[hybrid DFT (HSE06)] BaZnGe (space group Cmcm): D(E) averaged from about 0.4 eV below to about 0.4 eV above EF = 0.174 states/eV per atom
[WC] Cu2In (space group C2/c): cell volume per atom = 14.7 Å^3/atom
[HSE12s] BeCu2Cl4 (space group I-42m), at 16 GPa: theoretical direct gap Eg,dir = 5.004 eV
[mTASK] Cr2FeAl (space group Pmmm) (remark: doubtful): D(E) averaged from about 0.4 eV below to about 0.4 eV above EF = 0.630 states/eV per atom, spin polarization around the Fermi energy = -34.52 %, highest spin magnetic moment among all atomic sites = 3.247 Bohr magnetons